{"compound": "SnGe₄SeTe₄", "space_group": "Cm", "method": "r2SCAN+rVV10", "unit cell dimension a [angstrom]": 7.239, "lattice parameter b [angstrom]": 4.180, "c-axis lattice parameter [angstrom]": 18.24}
{"compound": "Pd₂Au", "space_group": "Immm", "method": "GGA-PBEsol", "unit cell dimension a [angstrom]": 2.793, "lattice parameter b [angstrom]": 3.928, "c-axis lattice parameter [angstrom]": 8.388}
{"compound": "Li2VAlO4", "space_group": "Pmmn", "method": "GGA-PBEsol", "unit cell dimension a [angstrom]": 4.033, "lattice parameter b [angstrom]": 6.510, "c-axis lattice parameter [angstrom]": 5.899, "crystallographic density Dx [g/cm^3]": 3.341, "avg. NN distance rNN [angstrom]": 1.866, "minimum interatomic distance [angstrom]": 1.790}
{"compound": "CdCl2-type CdBr2", "space_group": "R-3m", "method": "PBE+D3(BJ)", "unit cell dimension a [angstrom]": 3.994, "c-axis lattice parameter [angstrom]": 18.89, "crystallographic density Dx [g/cm^3]": 5.197, "avg. NN distance rNN [angstrom]": 2.793, "avg. interlayer spacing [angstrom]": 6.295, "experimental value": "a = 3.95 Å, density 5.19 g/cm³ (298 K)"}
{"compound": "Mg₂CdZnO₄", "space_group": "Cmmm", "system": "O-site F (FO) (next to 2 Cd, 2 Mg and 2 Zn), under -2% of biaxial strain in the (110) plane, 6.25% F", "method": "GGA-PBEsol", "unit cell dimension a [angstrom]": 6.101, "lattice parameter b [angstrom]": 6.423, "c-axis lattice parameter [angstrom]": 4.314, "average of the 6 shortest interatomic distances from the doping site [angstrom]": 2.289, "atomic volume change ΔΩ/Ω0 [%]": 1.527}
{"compound": "La₄S₃Te₃", "space_group": "Cm", "system": "Te-site Sb (SbTe) (site 3 of 3), 1 in 9", "method": "PBE+D3(BJ)", "unit cell dimension a [angstrom]": 7.632, "lattice parameter b [angstrom]": 4.365, "c-axis lattice parameter [angstrom]": 19.41, "average of the 3 shortest interatomic distances from the doping site [angstrom]": 3.189, "atomic volume change ΔΩ/Ω0 [%]": -0.920}
{"compound": "Si₄CGe₃", "space_group": "Amm2", "system": "Ge-site P (PGe) (site 2 of 2), 1 in 12", "method": "GGA-PBEsol", "unit cell dimension a [angstrom]": 3.707, "lattice parameter b [angstrom]": 7.466, "c-axis lattice parameter [angstrom]": 10.43, "average of the 4 shortest interatomic distances from the doping site [angstrom]": 2.287, "atomic volume change ΔΩ/Ω0 [%]": -1.267}
{"compound": "Sr₂MgB₂O₆", "space_group": "C2/m", "system": "B-site Ge (GeB), 25% Ge", "method": "GGA-PBE", "unit cell dimension a [angstrom]": 9.261, "lattice parameter b [angstrom]": 5.345, "c-axis lattice parameter [angstrom]": 6.320, "average of the 3 shortest interatomic distances from the doping site [angstrom]": 1.771, "atomic volume change ΔΩ/Ω0 [%]": 6.006}
{"compound": "Ta2O5", "space_group": "Pmmn", "method": "GGA-PBEsol", "unit cell dimension a [angstrom]": 3.848, "lattice parameter b [angstrom]": 13.00, "c-axis lattice parameter [angstrom]": 3.874, "crystallographic density Dx [g/cm^3]": 7.571, "avg. NN distance rNN [angstrom]": 1.922, "minimum interatomic distance [angstrom]": 1.892, "experimental value": "Ta2O5 (orthorhombic): density 8.27 g/cm³"}
{"compound": "Cd₃S₂Se", "space_group": "P3m1", "system": "Cd-site Ga (GaCd) (next to 3 S and 1 Se), 16.7% Ga", "method": "r²SCAN", "unit cell dimension a [angstrom]": 4.232, "c-axis lattice parameter [angstrom]": 10.10, "average of the 4 shortest interatomic distances from the doping site [angstrom]": 2.499, "atomic volume change ΔΩ/Ω0 [%]": -1.468}
{"compound": "CoNiAs2", "space_group": "Pnnm", "method": "GGA-PBE", "unit cell dimension a [angstrom]": 5.012, "lattice parameter b [angstrom]": 6.226, "c-axis lattice parameter [angstrom]": 3.621, "crystallographic density Dx [g/cm^3]": 7.862, "avg. NN distance rNN [angstrom]": 2.426, "minimum interatomic distance [angstrom]": 2.424}
{"compound": "Mg14AgSb", "space_group": "P-6m2", "method": "r²SCAN", "unit cell dimension a [angstrom]": 6.272, "c-axis lattice parameter [angstrom]": 10.22}